Simulation summary

rev-vdW-DF2//r2SCAN+rVV10 predicts that Hf(NEt2)4 adsorbed on amorphous Al2O3 with 7.2 OH per nm² (coverage 0.45 per nm², intact) (remark: not checked against measurements; one small patch, and a learned potential made the glass; the surface is metastable, as it has a lower form; at best metastable, as a reacted form is lower in r2SCAN+rVV10) has an adsorption energy, defined as E(adsorbate/surface) − E(surface) − E(free adsorbate) of -1.09 eV.
r2SCAN+rVV10 on rescaled rev-vdW-DF2 geometries predicts that stepped Ir(211) with one Ir atom at a depth of 0.7 Å replaced by Ge (remark: the same calculation in rev-vdW-DF2 missed its lab check on pure metals) has a reaction energy ΔE for host + Ge(s) → Ge-substituted host + Ir(s) of -1.09 eV and a segregation energy relative to the equivalent site 4.6 Å below the surface (negative if this site is favored) of -1.61 eV.
HISS predicts that a near-interface N dangling-bond defect (N bonded to two Si) with additional H in Si₂N₂O/Si(001) (0.4 Å from interface 1 on the amorphous Si₂N₂O side) (remark: one site in one model; the defect moves or rebonds away from this site; a lower structure may be missing; not checked against measurements) has an energy required to remove the H atom to a free neutral atom at fixed defect charge 0 of 3.10 eV and a H binding energy with respect to the isolated atom, Fermi energy at the conduction-band edge of Si (positive if binding is favourable) of 3.10 eV.
optB88-vdW//rev-vdW-DF2 predicts that *CHNH → *CH + *NH on the Si-terminated (101̄2) facet of TaSi₂ (remark: not checked against measurements; the surface itself rearranges) has an energy change of the surface reaction, each species adsorbed on its own of -1.36 eV.
r2SCAN meta-GGA predicts that tetragonal (P42/nmc) Hf₀.₅Zr₀.₅O₂:Sc with Sc at a cation-site fraction of 12.5% and compensating V_O at an O-site fraction of 3.12% (fully relaxed, single Hf₁₄Zr₁₄Sc₄O₆₂ SQS) (remark: not checked against measurements; the tetragonal cell has distorted in this method) has a minimum pseudocubic lattice parameter of 5.072 Å, a median of the three pseudocubic lattice parameters of 5.094 Å and a largest of the three pseudocubic cell lengths of 5.171 Å.
r2SCAN+rVV10 gives P42/nmc tetragonal Hf₀.₅Zr₀.₅O₂ containing 6.25% titanium on the metal sites (film constrained in plane to the (001) net of the polar phase, biaxially strained by +1%, own lowest-energy orientation, alloy modeled by one Hf₁₅Zr₁₅Ti₂O₆₄ SQS) (remark: this method missed its lab check; the tetragonal cell is distorted, and is tetragonal only on average) a ⟨ε^S⟩, static relative permittivity of 33.0, an ε_⊥ at constant strain (4-fold axis in-plane) of 43.9, a minimum principal static dielectric constant (clamped, constant strain) of 18.3, an intermediate principal static dielectric constant (strain-clamped) of 36.4 and a largest eigenvalue of the static dielectric tensor at fixed strain of 44.3.
r2SCAN meta-GGA gives an In atom (bonded to 5 O; to 6 O without the defect; 2.97 Å from the defect) at an O vacancy holding two H (charge +2; as one H on metal and a hydroxyl; the missing O was bonded to 3 In; nearest metals In at 1.8 Å, In at 2.2 Å, In at 2.3 Å, In at 3.7 Å and In at 3.7 Å) in amorphous In-Ga mixed oxide with a molar In-to-Ga ratio of 3:1 (remark: such values missed their lab check, which had only other elements; a learned potential made the glass) a QCC C_Q for In-115 of 234 MHz and an electric field gradient asymmetry parameter of 0.61.
r2SCAN+rVV10//rev-vdW-DF2 gives an Al₂Cu(111) slab [I4/mcm] (outer planes as cut: Cu2/Al/Al2/Al at depths of 0.0/0.2/0.8/1.4 Å, axes: 6.0 × 6.0 × 4.9 Å) (remark: not checked against measurements) a work function Φ of 4.43 eV.
transition-state theory with Eckart tunneling on PW6B95-D3(BJ)//ωB97X-D3(BJ) predicts that the bimolecular oxidative-addition reaction between W(CO)₅(g) and H₂O(g) producing WH(OH)(CO)₅(g) (remark: the same calculation in ωB97M-V missed its lab check on rates; may be far slower at low pressure) has a decadic logarithm of the reaction rate constant in cm³ per molecule per second at 100 °C in the high-pressure limit of -25.1, a decadic logarithm of the reaction rate constant in cm³ per molecule per second at 200 °C in the high-pressure limit of -22.5, a decadic logarithm of the reaction rate constant in cm³ per molecule per second at 300 °C in the high-pressure limit of -20.8 and a decadic logarithm of the reaction rate constant in cm³ per molecule per second at 400 °C in the high-pressure limit of -19.5.
RPBE predicts that atomic H adsorbed on θ-TaN(0001), with a full layer of NH in the places of the next N (coverage of 1.12 × 10¹⁴ cm⁻²) (remark: an idealized termination) has a shortest H-Ta bond length between adsorbate and surface of 1.78 Å.
ωB97M-V//ωB97X-D3(BJ) predicts that ion-pair production in the gas phase (e + SiCl₂Br → SiClBr⁺ + Cl⁻ + e) (remark: not checked against measurements) has a reaction threshold energy from thermochemistry at 0 K of 8.59 eV.
r2SCAN meta-GGA gives a substitutional Li impurity at the Ga site (Li_Ga) in cubic AsGa (in the q = -2 charge state) (remark: such values missed their lab check; one k-point can split like atoms by about 0.3 eV) an initial-state As 3d core-level binding-energy shift relative to the perfect crystal, averaged over 4 atoms 2.4 Å from the defect center of -1.14 eV.
r2SCAN meta-GGA gives an O atom (bonded to 2 In and 1 Ga; 3.83 Å from the defect) at interstitial H (charge +1; as a hydroxyl; nearest metals Ga at 2.6 Å, In at 2.6 Å, In at 2.6 Å, In at 3.0 Å and Zn at 3.2 Å) in amorphous indium gallium zinc oxide with an atomic ratio of In:Ga:Zn = 3:1:1 (remark: not checked against measurements; a learned potential made the glass; without the cell's charged background, about 0.2 eV higher per unit of positive charge; with the core hole its sign may differ) an initial-state O 1s core-level binding energy shift relative to the O average in the defect-free film of 0.32 eV and an initial-state O 1s core-level binding energy shift relative to the same atom in the defect-free structure of 0.27 eV.
transition-state theory on HSE06-D3(BJ)//r2SCAN+rVV10 gives the reaction BuSH → SBu* + H* (by S-H scission; BuSH = butanethiol) on amorphous WO₃ surface bearing 4.1 OH groups per square nanometer, a model of the native oxide on W metal (lateral cell area 1.46 nm², under 10 Pa of gas) (remark: r2SCAN+rVV10 missed its lab check on sticking probabilities; one patch of a glass that a learned potential made; the product can fall back, so it assumes a further step that takes 1 s; with estimated vibrations) a log₁₀ of the net reaction rate per surface site (s⁻¹) at 150 °C, side reactions ignored of -9.6, a log₁₀ of the net reaction rate per surface site (s⁻¹) at 250 °C, side reactions ignored of -10.3, a log₁₀ of the net reaction rate per surface site (s⁻¹) at 350 °C, side reactions ignored of -10.8 and a log₁₀ of the net reaction rate per surface site (s⁻¹) at 450 °C, side reactions ignored of -11.1.
DFT (PBEsol) predicts that a Rh adatom on C-covered Rh(111) (θ = 0.25 ML) (remark: the same calculation in r2SCAN+rVV10 missed its lab check on metal adatoms; the added element's arrangement is assumed) has an energy of adsorption from the free atom (negative for stable adsorption) of -7.788 eV.
optB88-vdW//rev-vdW-DF2 predicts that C₂H₂_ads on molybdenum (110) (remark: the same calculation in rev-vdW-DF2 missed its lab check on binding energies) has a free energy of adsorption with harmonic vibrational contributions at 200 °C and 10 Pa of -2.73 eV, a free energy of adsorption with harmonic vibrational contributions at 300 °C and 10 Pa of -2.47 eV and a free energy of adsorption with harmonic vibrational contributions at 400 °C and 10 Pa of -2.21 eV.